## hydroxylated (-111) surface of monoclinic ZrO2 with 4.5 bridging OH groups per nm², surface O atom (bonded to H and Zr; accepting an H bond from O; 0.4 Å above the adsorbate-free surface's top heavy atom) beside intact adsorbed SiMe3(NMe2), coverage = 0.75/nm2
r2SCAN ΔSCF on r2SCAN+rVV10 geometries results
remark: its lab check passed, but had no case like this; a bond of the surface opens
O 1s core-electron binding energy (CEBE) from the adsorbate-free substrate's vacuum level on a scale anchored to one measured line: 535.35 eV
O 1s binding energy shift relative to the substrate peak: 0.69 eV
O 1s initial-state shift vs. the substrate line: -0.36 eV
ΔBE_final(O 1s) vs. substrate peak: 1.05 eV

## one added water molecule (whole or as two hydroxyls) in amorphous In-Ga-Zn oxide (In:Ga:Zn = 5:1:6), at a site beside a void where it rests at charge 0 as two hydroxyls, with O bonded to Zn at 2.09 Å, In at 2.27 Å, In at 2.30 Å, and O bonded to Zn at 1.96 Å, Zn at 2.05 Å, Zn at 2.23 Å, Fermi level at the conduction band minimum, against water vapour
hybrid DFT (HSE06) results
remark: a learned potential made the glass; not checked against measurements, and a related check on crystals missed; without dispersion; one site in one model; includes a lasting rearrangement of the glass
ΔEf (charge 0): -0.48 eV

## gas-phase ion-pair formation e⁻ + InMe2Cl → InMeCl⁺ + CH3⁻ + e⁻
B2GP-PLYP-D3(BJ)//ωB97X-D3(BJ) results
remark: not checked against measurements
reaction threshold energy from thermochemistry at 0 K: 9.56 eV

## amorphous HfO2 with 6.7 OH/nm², (dimethylamino)trimethylsilane adsorbed, cell footprint 1.19 nm²
HSE06-D3(BJ)//r2SCAN+rVV10 results
remark: not checked against measurements; one patch of a glass that a learned potential made
adsorption energy of the intact molecule, negative when bound: -1.27 eV

## α-cristobalite SiO2(101) surface with 4.9 NH2/nm², reaction NH2* + aniline → NHPh* + NH3 (surface group's replacement), calculated in a cell of 1.63 square nanometers
HSE06-D3(BJ)//r2SCAN+rVV10 results
remark: not checked against measurements; the surface is metastable, as it has a lower form
transition-state energy above the adsorbed reactants: 1.58 eV
transition-state energy relative to the separated reactants: 0.80 eV
transition-state energy relative to the adsorbed products: 1.57 eV
overall energy barrier including desorption (largest rise from any state to a subsequent one): 1.58 eV

## an O vacancy with added H near the interface of amorphous SiO2 on amorphous InGaZnO4 (model 2), 6.6 Å into the amorphous InGaZnO4 from interface 1
HISS results
remark: one site in one model; a nearby site is lower; a lower state of another sort isn't counted; a lower structure may be missing; the passivant doesn't stay bonded at the defect; not checked against measurements
Eb(H) at constant q = +2 (vs. free H atom, Eb > 0 means bound): 3.14 eV

## Ru (ruthenium) (space group #194), N interstitial at the (0001) I2 stacking fault
RPBE on r2SCAN geometries results
remark: not checked against measurements
segregation energy for the most stable site in the planar fault, with negative values meaning binding: -1.623 eV

## isolated neutral Mg–Br atom pair, lowest-energy electronic solution found, classical scattering integral over the repulsive part of the pair potential, energy as ECM
scalar-relativistic PBE0 results
remark: not checked against measurements
diffusion cross-section Q⁽¹⁾ at E = 100 eV: 3.35 Å²

## hydroxylated bixbyite In2O3(111), with 3.4 bridging OH per nm², reaction O-H* + GaEt3 → O-GaEt2* + C2H6 (first ligand exchange), 1.78 nm² cell
rev-vdW-DF2//r2SCAN+rVV10 results
remark: r2SCAN+rVV10 missed its lab check on barriers
transition-state energy relative to the adsorbed state: 0.80 eV
transition-state energy relative to the separated reactants: -0.46 eV
barrier for the back reaction of the adsorbed products: 1.69 eV
overall energy barrier including desorption (largest rise from any state to a later one): 0.80 eV

## NaSn2As2 (space group R-3m), r2SCAN structure
HSE06 + Boltzmann transport with a constant mean free path results
remark: not checked against measurements; without dispersion, so weakly bound layers or chains may lie too far apart
orbital contribution to the transverse MR ratio (3-axis avg., B·λ = 100 T·nm): 0.93 %
orbital contribution to the transverse MR ratio (3-axis avg., B·λ = 1000 T·nm): 40 %
three-axis-averaged longitudinal orbital magnetoresistance at Bλ = 100 T·nm: 0.53 %
three-axis-averaged longitudinal orbital magnetoresistance at Bλ = 1000 T·nm: 20 %

## β-Si3N4(0001) with NH2 and NH coverages of 6.0 and 6.0 nm⁻², band of the symmetric N-H stretch of weakly hydrogen-bonded NH2 bonded to Si (2 modes per cell) at the reacting site before the step N-H* + SiH3(NiPr2) → N-SiH3* + HNiPr2, cell covering 1.5 square nanometres
r2SCAN+rVV10 results
remark: such values missed their lab check in r2SCAN+rVV10; rough for a hydrogen-bonded group
anharmonic frequency (Morse estimate): 3340 cm-1

## the aqueous cleavage of the Si-O bond of Si(OH)3-OGe(OH)3 (a cluster model of SiGe's oxide) by water (helped by H3PO4), 3 further explicit waters, etchant at 1 mol/L, associative path
LC-ωPBE-D3(BJ)/SMD//B3LYP-D4 results
remark: this method missed its lab check
overall free-energy barrier ΔG‡ (25 °C, largest climb from the reactants or any earlier minimum): 76.3 kJ mol⁻¹
log10 of the per-bond transition state theory rate in s⁻¹ at 25 °C in 1 M etchant: -0.6

## SiC (silicon carbide) (space group #186), H interstitial at the C-core 90° basal Shockley partial dislocation, 4H polytype, Burgers vector 1/3⟨1-100⟩, line along ⟨11-20⟩, glide plane (0001), core structure: glide set, with the single-period reconstruction, one defect per 12.3 Å of line
DFT (r2SCAN) results
dNN(H) at the dislocation core, q = 0: 1.09 Å
Löwdin charge on H at the dislocation core in charge state 0: 0.17 e
Hirshfeld magnetic moment of H at the dislocation core in charge state 0: 0.02 Bohr magnetons
core-centre distance of the minimum-energy site, charge 0: 2.7 Å
excess Voronoi volume of its most stable site in the clean dislocation core, for charge state 0: -0.5 %

## clean Si(111)-2×2 with adatoms, band of the symmetric Si-H stretch of SiH2 bonded to two Si (one mode per cell) at the reacting site after the step Si2H6(g) → Si2H5* + H* (at an adatom and the nearest rest atom (bare Si and bare Si)), cell covering 1.5 square nanometres
DFT (PBEsol) results
remark: the product may have lower forms
harmonic frequency: 2102 cm-1

## the gas-phase protolysis MoH2Cp2 + HCOOH → MoH2(HCOO)Cp + CpH
PW6B95-D3(BJ)//ωB97X-D3(BJ) results
remark: the same calculation in ωB97M-V missed its lab check on activation energies; the saddle lies below the separated products
enthalpy barrier at 298 K with respect to the free reactants on the singlet potential energy surface: 133.6 kJ mol⁻¹

## gas-phase reaction InMe2I → InMeI + Me
a collision-limit estimate on CCSD(T)//PBE0-D3(BJ) results
remark: not checked against measurements
log10 of the upper limit to the high-pressure-limit rate constant (s⁻¹) at 200 °C: -10.0
log10 of the upper limit to the high-pressure-limit rate constant (s⁻¹) at 300 °C: -5.1
log10 of the upper limit to the high-pressure-limit rate constant (s⁻¹) at 400 °C: -1.6

## rutile TiO2 with 1 Sr for Ti and 2 Ta for Ti in 8 formula units, lowest arrangement found, stress-free, space group Cm, the ideal rutile cell's axes a ≤ b
DFT-LDA results
remark: the same calculation in PBEsol on the r2SCAN+rVV10 structure missed its lab check
clamped-ion permittivity ε∞,a: 5.64
electronic dielectric constant ε∞ along b: 5.64
electronic (ion-clamped) permittivity along c: 6.49

## cleavage of hydrogen from surface-bound CH2CH, with C2H2 and H both staying adsorbed, on tetragonal MoSi2(112) terminated by silicon
optB88-vdW//rev-vdW-DF2 results
remark: not checked against measurements
reaction energy with each species adsorbed separately: -0.01 eV

## zinc-blende GaSb (space group F-43m), interstitial W
r2SCAN+rVV10 results
shortest W–Ga separation, defect charge +1: 2.58 Å
shortest W–Ga separation, defect charge 0: 2.54 Å

## amorphous In-Ga-Zn oxide (In:Ga:Zn = 3:2:1), O atom (bonded to 2 In and 1 Ga at 1.85 to 2.25 Å), defect-free, quenched sample 1
r2SCAN with semicore states results
remark: such values missed their lab check; a learned potential made the glass
¹⁷O quadrupole coupling constant (C_Q): 5.09 MHz

## 5-layer stack of BN in Ab Ca Ac Ca Ac stacking, sites labeled bottom to top, uppercase for anions and lowercase for cations
r2SCAN+rVV10 results
remark: not checked against measurements
vacuum-aligned VBM (upper-side vacuum as zero, at 0.93 of the Γ-to-K path): -6.087 eV
VBM weight on layer 1 from the bottom: 1 %
VBM weight on layer 2 from the bottom: 11 %
VBM weight on layer 3 from the bottom: 27 %
VBM weight on layer 4 from the bottom: 37 %
VBM weight on layer 5 from the bottom: 24 %

## amorphous InGaZnO_x (In/Ga/Zn molar ratio 3/1/2), mean spectrum of 32 random O atoms, 1 eV-broadened spectrum of the pristine material, energy-calibrated to the exp. ZnO peak
r2SCAN with half a core hole results
remark: such values missed their lab check; a learned potential made the glass
onset energy of the oxygen K-edge NEXAFS spectrum at the 0.25 Mb level: 531.55 eV
spectral centroid Ec of the oxygen K-edge absorption in the range 528 to 548 eV: 538.65 eV
photon energy of the 1st of 2 absorption maxima at the oxygen K edge: 534.4 eV
O K-edge photoabsorption peak location (no. 2 of 2): 537.2 eV

## the reaction Ti(N(CH3)2)Cp(NH)* → Ti(N(CH3)2)(Cp)* + NH* on N/Ti-terminated TiN(100)
rev-vdW-DF2 results
remark: this method puts whole depositions too far uphill
reaction energy with each species adsorbed separately: 2.01 eV

## corundum (alumina), substitutional lead impurity at the aluminum site, charge +1, atom: Al with 6 O at 1.84 to 2.02 Å, 2.9 Å from the defect
HSE06 ΔSCF on r2SCAN geometries results
remark: such values missed their lab check, which had only other elements
Al 2p BE shift vs. pristine crystal: 0.53 eV

## the gas-phase reaction SiMe3(OiPr) → SiMe3 + OiPr
a collision-limit estimate on r2SCAN-D4//PBE0-D3(BJ) results
remark: not checked against measurements
log10 of the upper limit to the high-pressure-limit rate constant (s⁻¹) at 200 °C: -31.6
log10 of the upper limit to the high-pressure-limit rate constant (s⁻¹) at 300 °C: -22.6
log10 of the upper limit to the high-pressure-limit rate constant (s⁻¹) at 400 °C: -16.3

## a-InGaZnO4 obtained at a quenching rate of 3 K ps⁻¹, Ga atom (bonded to 4 O; 2.51 Å from the defect) at interstitial H (charge -1; as a hydroxyl; nearest metals Ga at 2.3 Å, Ga at 2.5 Å, In at 2.7 Å, In at 2.9 Å and Ga at 2.9 Å)
DFT (r2SCAN) results
remark: not checked against measurements; a learned potential made the glass; it may ionize in a larger cell; metals trap two of the electrons, and in HSE06 such forms are almost never as stable as charge +1; includes a lasting rearrangement of the glass; without the cell's charged background, about 0.2 eV higher per unit of positive charge; with the core hole its sign may differ
initial-state ΔBE(Ga 1s) vs. the Ga mean in the defect-free film: 0.28 eV
Ga 1s BE shift (initial state only, same atom, defective minus pristine): 0.03 eV

## Mo2N (space group I41/amd), randomly placed Al atoms on Mo sites, 3.1 per 100 lattice sites, or 5% of the Mo sites
r2SCAN on PBEsol geometries results
remark: the perfect host distorts too; even the perfect host changes shape in PBEsol, so it may not keep this structure
density of states at the Fermi level: 0.54 states/(eV atom)

## dissociative electron capture by gaseous CHClI2 to give CHI2 + Cl⁻
r2SCAN-D4//ωB97X-D3(BJ) results
remark: not checked against measurements
reaction threshold energy from thermochemistry at 0 K: -0.63 eV

## amorphous In-Zn oxide (In:Zn = 1:3), Zn atom (bonded to 3 O; to 4 O without the defect; 2.44 Å from the defect) at an O vacancy (charge 0; the missing O was bonded to 1 In and 3 Zn; nearest metals Zn at 1.7 Å, Zn at 1.8 Å, In at 2.0 Å, Zn at 2.4 Å and In at 3.3 Å)
DFT (r2SCAN) results
remark: such values missed their lab check; a learned potential made the glass
electric quadrupole interaction constant C_Q(⁶⁷Zn): 46.7 MHz
η (EFG): 0.50

## bare W(110), (2,4-dimethylpentadienyl)(ethylcyclopentadienyl)ruthenium adsorbed, 1.13 nm² cell
r2SCAN+rVV10 results
remark: crowded by its periodic images; the adsorbed molecule has a nearly broken bond
minimum interatomic distance between Ru of the adsorbed molecule and W of the substrate surface: 2.56 Å
minimum interatomic distance between C of the adsorbed molecule and W of the substrate surface: 2.11 Å
maximum fractional increase in the molecule's Ru-C bond length upon adsorption: 72 %
adsorbate net charge from Bader analysis: -2.12 e

## L12 Pt3Zn (space group Pm-3m), r2SCAN structure
PBEsol + Boltzmann transport with a constant relaxation time results
remark: the same calculation in r2SCAN missed its lab check on Hall coefficients for a constant mean free path
ordinary RH at 295 K (low-field limit, negative if electron-like): 0.886 ×10⁻¹⁰ m³/C

## P42/nmc tetragonal HfO2, Al on 6.25% of cation sites, compensating O vacancies on 1.56% of O sites, epitaxially strained to the (001) plane of the polar phase at -2% biaxial strain, in its own lowest-energy orientation, single Hf30Al2O63 SQS
DFT-LDA results
remark: not checked against measurements; the tetragonal cell is distorted, and is tetragonal only on average
minimum pseudocubic lattice parameter: 4.859 Å
bpc (apc ≤ bpc ≤ cpc): 5.063 Å
longest cell edge in the pseudocubic setting: 5.140 Å